Crystal & Space group & System & Functional & Nearest-neighbour distance d$_{NN}$ of C (neighbour: Zr), charge -2 [angstrom] & C dopant offset from the lattice site at q = -2 [angstrom] \\
\hline
ordered Hf$_{0.5}$Zr$_{0.5}$O$_{2}$ & P$\bar{1}$, triclinic & C substitutional on O, chemically ordered alloy, 2i lattice site, neighbour shell of 1 Hf, 2 Zr and 1 O with mean radius 2.20 Å & DD-RSH-CAM & 2.03 & 0.25 \\